Crystal, Symmetry, System, Method, Remark, Result
PdNi2Au2In, P3m1, -, PBEsol, "doubtful: the cells may differ in a second way, such as a distortion that only some of them made, so their differences needn't come from the stated change", DOS near EF (about ±0.2 eV) 0.664 states/eV per atom
Ti3MoRu3Co, "P4mm, No. 99", -, PBEsol, -, DOS near EF (about ±0.2 eV) 0.625 states/eV per atom; electron spin polarization in an energy window around EF -6.45 %; maximum spin magnetic moment on a single atom 1.213 μB; magnetocrystalline anisotropy energy E_MCA (positive favors an easy axis) -0.008 meV atom⁻¹; uniaxial magnetocrystalline anisotropy constant Ku (positive for easy axis) -0.091 MJ/m³; orbital part of the moment on the most strongly magnetic element 0.055 μB
In2GaP2As, I4mm, -, LDA, -, DOS near EF (about ±0.2 eV) 0.516 states/eV per atom
Ca2Ir2Al, "Immm, No. 71", uniaxial strain ∥ [001]: +1.5%, WC, -, DOS near EF (about ±0.2 eV) 0.479 states/eV per atom
Pd3Al2Sn3, "R-3m, No. 166", constrained to the Pd3In2Sn3 lattice, PBEsol, -, DOS near EF (about ±0.2 eV) 0.390 states/eV per atom
NiPd2CuSn4, C2/m, -, HISS, -, DOS near EF (about ±0.2 eV) 0.276 states/eV per atom
Co3NiCu2, Amm2, -, OFR2, -, DOS near EF (about ±0.2 eV) 0.971 states/eV per atom; electron spin polarization in an energy window around EF -68.59 %; maximum spin magnetic moment on a single atom 1.760 μB
V2InO6, C2/m, "+2.25% biaxial strain in the (001) plane, other dimensions held", r²SCAN, -, DOS near EF (about ±0.2 eV) 0.269 states/eV per atom; electron spin polarization in an energy window around EF 100 %; maximum spin magnetic moment on a single atom 0.554 μB; energy difference ΔE with respect to the unstrained lattice 13.38 meV atom⁻¹; direction-averaged in-plane stress σip (positive for tension) 8.262 GPa
CsHfI3, "P63/mmc, No. 194", -, TASK, -, DOS near EF (about ±0.2 eV) 0.502 states/eV per atom
RuPtRhAl, F-43m, -, WC, "doubtful: the average over energy may be far from the value at the Fermi level itself, and can even change the other way", DOS near EF (about ±0.2 eV) 1.438 states/eV per atom
Ag2CuIn2, "C2/m, No. 12", "(010) biaxial strain, ε = -1.5%", LDA, -, DOS near EF (about ±0.2 eV) 0.266 states/eV per atom; energy difference ΔE with respect to the unstrained lattice 3.857 meV atom⁻¹; direction-averaged in-plane stress σip (positive for tension) -2.358 GPa
TaNbSe8, "P422, No. 89", -, AM05, -, DOS near EF (about ±0.2 eV) 0.254 states/eV per atom
MgSc2CSn, "P4/mmm, No. 123", -, WC, -, DOS near EF (about ±0.2 eV) 0.148 states/eV per atom
MoCu2Al, "P4/mmm, No. 123", -, HSE06, -, DOS near EF (about ±0.2 eV) 0.214 states/eV per atom; Fermi velocity averaged over the Fermi surface 8.189 10⁵ m/s; polycrystalline shear modulus in the Voigt-Reuss-Hill approximation 86.13 GPa; Young's modulus E in the Hill approximation 221.5 GPa; C11 281.6 GPa; C12 111.8 GPa
Sc5Pt4Sn, "P4/mmm, No. 123", uniaxial strain ∥ [100]: +2.4%, SCAN, -, DOS near EF (about ±0.2 eV) 0.547 states/eV per atom
TiNiCuAl, "P-3m1, No. 164", constrained to the HfNiCuAl lattice, TM, -, DOS near EF (about ±0.2 eV) 0.560 states/eV per atom